First-principles data

Formula & Space group & Case & Theory & Remark & Result & measured \\
\hline
TiN on 2.8 nm HfO2 and 0.7 nm SiO2, oxygen plane with 3 vacant, contact plane with 4 vacant, second plane with 4 C & - & - & drift-diffusion with the PBEsol/HSE06 barrier & - & gate voltage at threshold 0.623 V; channel carrier density n$_s$ 0.867 10¹²/cm² & - \\
AlF$_3$ & P6/mmm, no. 191 & - & r2SCAN+rVV10 & - & net magnetic moment μ 0.00 μ_B/atom & - \\
CdPdSm & P$\bar{6}$2m, no. 189 & - & r²SCAN & 4f moments left out & net magnetic moment μ 0.00 μ_B/atom & - \\
SiC: 4H-SiC with 3 O added and 1 C removed, in charge state +2, structure 5f820d & - & - & our DFT code (PBEsol) & - & ΔE vs. initial structure -0.78 eV & - \\
Ca$_5$Sb$_3$F & Pnma, no. 62 & - & HSE06 & - & computed min. direct gap 1.62 eV & - \\
Sc$_2$Sr$_3$O$_5$Cl$_2$ & I4/mmm, no. 139 & - & r2SCAN+rVV10 & - & net magnetic moment μ 0.00 μ_B/atom & - \\
Cs2TlAgCl6 & Fm-3m & - & r2SCAN+rVV10 & - & V/N 29.0 Å3/atom & - \\
PdAu5Cd & Cm & - & r²SCAN & - & density ρ 16.44 g/cc; signed distance to the hull of all other phases (positive above) 25 meV atom⁻¹; cohesive energy 3.33 eV/atom; electronic DOS g(E$_F$) 0.30 per eV per atom & - \\
cubic antiperovskite Ca3GeO & Pm-3m & (110) surface, another cut & r²SCAN & may be polar & γ$_{surf}$ 1.47 J m⁻² & - \\
BiCl3 & Cmc21 & - & HSE06+D3 & - & net magnetic moment μ 0.00 μ_B/atom & - \\
Pt(111) (ε = −2%, T = 180 °C, p = 100 Pa) & - & - & our DFT code (PBE) & counted from water less hydrogen & ΔE_O 1.36 eV & - \\
InCu$_2$LuO$_4$ & Pnnm, no. 58 & oxygen interstitial (O$_\text{i}$) & r²SCAN & - & E$_{bind}$ (single O interstitial) 0.97 eV; relaxation volume of one O interstitial 1.7 Å3; change in total cell magnetisation on addition of one oxygen atom 2 Bohr magnetons; magnitude of the relaxation volume of a single O interstitial 1.7 Å3 & - \\
Zr$_2$Si$_2$TeS & P4mm, no. 99 & face: (0 0 1) & r2SCAN+rVV10, with faces that a learned potential relaxed and DFT didn't & - & nanoparticle formation energy ΔE$_f$ at a size of 5 nm, using slab models relaxed only with a machine-learned interatomic potential -0.960 eV/atom & - \\
Sn$_{13}$Zr$_5$O$_{36}$ & P$\bar{1}$, no. 2 & - & r²SCAN & - & heat of formation -2.35 eV/atom & - \\
CdK$_2$O$_2$ & I4/mmm, no. 139 & - & DD-r2SCANH with spin-orbit coupling & - & computed energy gap 4.62 eV & - \\
Pt$_2$GdLiP$_2$ & P$\bar{3}$m1, no. 164 & - & r²SCAN & - & maximum magnetic moment on an individual atom 7.04 Bohr magnetons; magnetic polarization J 0.00 T; magnitude of the spin polarisation P at the Fermi energy 0.0 %; ferromagnetic stabilization energy relative to the lowest competing magnetic order -4 meV per magnetic atom & - \\
CoLaO$_3$ & R$\bar{3}$c, no. 167 & - & r²SCAN & - & net magnetic moment μ 0.00 μ_B/atom & CoLaO3 (phase not stated): saturation moment per atom 0.12 μB (10 K, tensile-strained epitaxial film on LSAT(110), magnetization curve) \\
GaCs$_3$Se$_3$ & P2$_1$/c, no. 14 & arsenic substitutional on selenium (As$_\text{Se}$) & r2SCAN+rVV10, against HSE06's band edges & - & donor ionisation energy (E$_C$ − E$_D$) 2.49 eV; dopant acceptor ionization energy E$_A$ − E$_V$ 1.48 eV; depth of the deepest CTL from the closest band edge 1.48 eV & - \\
Cu$_2$La$_2$BaO$_6$ & I4/mmm, no. 139 & - & r²SCAN & - & density ρ 6.88 g/cc; signed distance to the hull of all other phases (positive above) 22 meV atom⁻¹; cohesive energy 5.64 eV/atom & - \\
Th$_4$AcLa & P3m1, no. 156 & - & r2SCAN+rVV10 & - & net magnetic moment μ 0.00 μ_B/atom & - \\
SnSe containing 10^18.2 Na atoms/cm³, grown at 400 °C and anion richness 1 (0 = anion-poor, 1 = anion-rich) & - & - & VASP (PBEsol with hybrid band edges) & in holes, at the solubility limit & log10 of the doping limit in cm⁻³ 19.78 & - \\
Mn$_2$PbO$_6$ & P$\bar{3}$1m, no. 162 & - & r2SCAN+U & - & net magnetic moment μ 0.00 μ_B/atom & - \\
YHO & Pnma & - & r2SCAN+D4 & - & V/N 12.4 Å3/atom & - \\
BeZnTe$_2$ & I$\bar{4}$2d, no. 122 & - & DD-r2SCANH with spin-orbit coupling & - & E$_g$^dir − E$_g$ (DD-r2SCANH) 0.09 eV & - \\
Ruddlesden-Popper Al$_2$La$_2$SrO$_7$ & - & gap: HSE06, wavelength: 589, thickness: 500 & r2SCAN with independent particles and HSE06's gap & - & high-frequency dielectric constant ε$_∞$ in the independent-particle approximation 3.82 & - \\
PbRh$_2$Si & Pmmn, no. 59 & - & r²SCAN & - & heat of formation -0.57 eV/atom & - \\
monoclinic Li3InCl6 & C2/m & - & r2SCAN+rVV10 & - & density ρ 2.82 g/cc; signed distance to the hull of all other phases (positive above) 21 meV atom⁻¹; cohesive energy 3.38 eV/atom & - \\
InCu$_2$Ce$_2$ & P4/mbm, no. 127 & - & r²SCAN & - & density ρ 7.50 g/cc; signed distance to the hull of all other phases (positive above) -10 meV atom⁻¹; cohesive energy 3.94 eV/atom; electronic DOS g(E$_F$) 0.95 per eV per atom & - \\
Bi$_2$Pb$_7$Te$_{10}$ & R$\bar{3}$m, no. 166 & (0001) surface & r²SCAN & - & γ$_{surf}$ 0.05 J m⁻² & - \\
TaO2Cl & Cmcm & - & r2SCAN+rVV10 & - & density ρ 6.54 g/cc; signed distance to the hull of all other phases (positive above) 9 meV atom⁻¹; cohesive energy 6.52 eV/atom & - \\
CoCaN & P4$_2$/mmc, no. 131 & - & r2SCAN+rVV10 & - & net magnetic moment μ 0.00 μ_B/atom & - \\
SnO$_2$ & Pnma, no. 62 & - & r²SCAN & - & density ρ 6.34 g/cc; signed distance to the hull of all other phases (positive above) 100 meV atom⁻¹; cohesive energy 4.75 eV/atom & SnO2 (P42/mnm): cohesive energy 330 kcal/mol (atomization energy per formula unit); SnO2 (cassiterite, P42/mnm): density 7 g/cm³ (synthetic) \\